Within r²SCAN, double perovskite Ba2CdWO6 (space group Fm-3m) is found to have a VRH shear modulus G of 61.08 GPa, an E$_{Hill}$ of 159.2 GPa, a single-crystal elastic constant C11 of 223.7 GPa, a single-crystal elastic constant C12 of 90.32 GPa and a single-crystal elastic constant C44 of 57.61 GPa.